First-principles data

compound & case & functional & remark & result \\
\hline
O-precovered Ru(0001) (0.25 ML, hcp sites, 2×2) & C atom (bonded to H, 2 C and Mg; one of 5 alike) of intact adsorbed MgCp2, surface concentration Γ = 0.99 nm⁻² & r2SCAN ΔSCF on r2SCAN+rVV10 geometries & its lab check passed, but had no case like this; partly dissociated, with a bond stretched by over 18% & C 1s core-electron binding energy (CEBE) from E$_{F}$ on a scale anchored to one measured line 284.16 eV \\
α-cristobalite SiO2(101) with 4.9 single silanols per nm² & C atom (in C5H15N2Si; bonded to 3 H and Si) of the adsorbed product of the step O-H* + SiMe2(NMe2)2 → O-SiMe(NMe2)2* + CH4, coverage 0.61 per nm² & PBEsol ΔSCF on r2SCAN+rVV10 geometries & its lab check passed, but had no case like this; the product may have lower forms & E$_{B}$(C 1s) (adsorbate-free surface E$_{vac}$ = 0, calibrated to one experimental line) 289.82 eV \\
hydroxylated monoclinic HfO2(-111), with 2.3 terminal OH and 2.3 bridging OH per nm² & C atom (bonded to 3 H and C) of intact adsorbed EtI, coverage 0.76 per nm² & HSE06 ΔSCF on r2SCAN+rVV10 geometries & its lab check passed, but had no case like this & E$_{B}$(C 1s) (adsorbate-free surface E$_{vac}$ = 0, calibrated to one experimental line) 290.18 eV \\
Mo(110), with half a layer of O in threefold hollows (2×1) & C atom (bonded to 3 H and C) of intact adsorbed RuCpEt(CO)2, coverage 0.89 per nm² & r2SCAN ΔSCF on r2SCAN+rVV10 geometries & its lab check passed, but had no case like this & C 1s core-electron binding energy (CEBE) from E$_{F}$ on a scale anchored to one measured line 284.26 eV \\
clean Si(100)-p(2×2) with buckled dimers & C atom (bonded to O and 2 C, and to Si of the surface) of intact adsorbed acetone, surface concentration Γ = 0.85 nm⁻² & r2SCAN ΔSCF on r2SCAN+rVV10 geometries & - & E$_{B}$(C 1s) (adsorbate-free surface E$_{vac}$ = 0, calibrated to one experimental line) 290.46 eV \\